Calculated properties

With r2SCAN-D4//ωB97X-D3(BJ), we obtain for the gas-phase reaction HfCl4 + C6H5OH → Hf(OC6H5)Cl3 + HCl (second reactant: a molecular model of a phenolic hydroxyl; surface modeled: an oxidised carbon mask, or a resist) (remark: not checked against measurements; the saddle lies below the separated products) a singlet TS enthalpy relative to isolated reactants (T = 298 K) of 1.3 kJ/mol.
With PBE0-D3(BJ)//ωB97X-D3(BJ), we obtain for the gas-phase reaction MoO2Br2 + Si(NH2)4 → MoO2(NHSi(NH2)3)Br + HBr (second reactant: a molecular model of an amino group; surface modeled: silicon nitride) (remark: not checked against measurements; the saddle lies below the separated products; another of the model's groups binds in the highest saddle, which may lie too low) a singlet TS enthalpy relative to isolated reactants (T = 298 K) of -17.8 kJ/mol.
With PBE0-D3(BJ), we obtain for the gas-phase reaction Ir(EtCp)(chd) + NH3 → Ir(NH2)(chd) + EtCpH (chd: 1,3-cyclohexadiene) (remark: not checked against measurements; the saddle lies below the separated products; the barrier from the reactants' complex may be much higher) a single-step enthalpy of the transition state relative to separated reactants at 298 K of 150.0 kJ/mol and an activation entropy at 298 K and 1 bar for a single step, relative to separated reactants of -152 J/(mol K).
Calculations on the gas-phase reaction Al(C2H5)2I → AlH(C2H5)I + C2H4 with ωB97M(2)//PBE0-D3(BJ) (remark: the same calculation in ωB97M-V missed its lab check on main-group barriers) yield a transition-state enthalpy relative to reactants at 298 K, one step of 142.4 kJ/mol.
With CCSD(T)//PBE0-D3(BJ), we obtain for the gas-phase reaction SiCl3OC(CH3)(CHC(CH3)(O)) → CH3CCC(CH3)O + SiCl3OH (remark: the same calculation in ωB97M-V missed its lab check on main-group barriers) a transition-state enthalpy relative to reactants at 298 K, one step of 308.1 kJ/mol.
With PBE0-D3(BJ), we obtain for the gas-phase reaction SiH3(OCH2CF3) → SiH2 + CF3CH2OH (remark: not checked against measurements; the saddle lies below the separated products) a H_TS − H_reactants at 298 K, single step of 309.4 kJ/mol and a ΔS^‡ for one step at 298 K, 1 bar of 3 J/(mol K).
With ωB97M-V, we obtain for the gas-phase reaction AlH2F → AlF + H2 (remark: this method missed its lab check on main-group barriers; the program warned about an electronic state) a transition-state enthalpy relative to reactants at 298 K, one step of 345.9 kJ/mol and an activation entropy ΔS‡ at 298 K, 1 bar, one step of 6 J/(mol K).
Calculations on the gas-phase reaction ZrCl3(NEt2) → ZrCl3(NHEt) + C2H4 with ωB97M-V//PBE0-D3(BJ) (remark: not checked against measurements) yield a H_TS − H_reactants at 298 K, single step of 308.5 kJ/mol, a single-step Gibbs free energy barrier at 298 K and 1 bar of 307 kJ/mol, a single-step Gibbs free energy barrier at 500 K and 1 bar of 305 kJ/mol and a single-step Gibbs free energy barrier at 700 K and 1 bar of 303 kJ/mol.
With ωB97M-V//PBE0-D3(BJ), we obtain for the gas-phase reaction SnMe3(tBu) → SnHMe3 + Me2C=CH2 (remark: not checked against measurements) a H_TS − H_reactants at 298 K, single step of 333.1 kJ/mol, a single-step Gibbs free energy barrier at 298 K and 1 bar of 331 kJ/mol, a single-step Gibbs free energy barrier at 500 K and 1 bar of 329 kJ/mol and a single-step Gibbs free energy barrier at 700 K and 1 bar of 327 kJ/mol.
With RPBE//ωB97M-V, we obtain for the gas-phase reaction CH3NC(CH3)NCO → CH3NCCH2 + NHCO (remark: the same calculation in ωB97M-V missed its lab check on main-group barriers) a transition-state enthalpy relative to reactants at 298 K, one step of 155.7 kJ/mol.
With r2SCAN-D4//ωB97X-D3(BJ), we obtain for the gas-phase silylation reaction HfI4 + Si2H6 → Hf(SiH3)I3 + SiH3I (remark: not checked against measurements) a singlet TS enthalpy relative to isolated reactants (T = 298 K) of 140.3 kJ/mol.
Calculations on gas-phase abstraction from SiH2Cl2 by atomic oxygen to form SiHCl2 and OH with CCSD(T)//ωB97X-D3(BJ) (remark: the same calculation in ωB97M-V missed its lab check on activation energies) yield a ΔH‡ (298 K, triplet path, vs. separated reactants) of 18.6 kJ/mol.
With ωB97M-V//ωB97X-D3(BJ), we obtain for the gas-phase abstraction Rh(MeCp)(chd) + H → Rh(cyclo[C(CH2)CHCHCHCH])(chd) + H2 (chd: 1,3-cyclohexadiene) (remark: this method missed its lab check on activation energies) an activation enthalpy at 298 K relative to the separated reactants on the doublet surface of 27.4 kJ/mol.
With r2SCAN-D4//PBE0-D3(BJ), we obtain for the gas-phase reaction Rh(hfac)(cod) + H2 → RhH(cod) + Hhfac (cod: 1,5-cyclooctadiene, hfac: hexafluoroacetylacetonato) (remark: not checked against measurements; the saddle lies below the separated products; oxidative addition wasn't searched) a single-step enthalpy of the transition state relative to separated reactants at 298 K of 98.0 kJ/mol.
With ωB97M-V//PBE0-D3(BJ), we obtain for the gas-phase reaction Ru(EtCp)2 + H2O → Ru(EtCp)(OH) + EtCpH (remark: not checked against measurements; the saddle lies below the separated products; the barrier from the reactants' complex may be much higher) a single-step enthalpy of the transition state relative to separated reactants at 298 K of 210.7 kJ/mol, a single-step Gibbs energy of the transition state relative to separated reactants at 298 K and 1 bar of 252 kJ/mol, a single-step Gibbs energy of the transition state relative to separated reactants at 500 K and 1 bar of 281 kJ/mol and a single-step Gibbs energy of the transition state relative to separated reactants at 700 K and 1 bar of 310 kJ/mol.
With r2SCAN-D4//ωB97X-D3(BJ), we obtain for the gas-phase reaction NH3 + Si(OH)(OSiH3)3 → H2O + Si(NH2)(OSiH3)3 (second reactant: a molecular model of a lone silanol; surface modeled: silica) (remark: not checked against measurements) a singlet TS enthalpy relative to isolated reactants (T = 298 K) of 121.9 kJ/mol.